{"formula": "HfNi4Au", "sg": "F-43m", "xc": "HSE06", "B0 [GPa]": 203}
{"formula": "Ag2Al2SeS3", "sg": "C2", "xc": "PET-OMAD-S (machine-learned potential)", "B0 [GPa]": 67}
{"formula": "BaPb3Se4", "sg": "Cmmm", "xc": "PBEsol", "B0 [GPa]": 50}
{"formula": "SrMgZn2Ge2", "sg": "P-3m1", "xc": "PBEsol", "B0 [GPa]": 56}
{"formula": "As2Te2Se", "sg": "Immm", "xc": "LDA", "B0 [GPa]": 54}
{"formula": "ZrRuRhGa", "sg": "F-43m", "xc": "PBEsol", "B0 [GPa]": 211}
{"formula": "Ir6Ge2Si", "sg": "P-6", "xc": "PBEsol", "B0 [GPa]": 254}
{"formula": "Ti3Co", "sg": "Immm", "xc": "PET-OMat-S (machine-learned potential)", "B0 [GPa]": 123}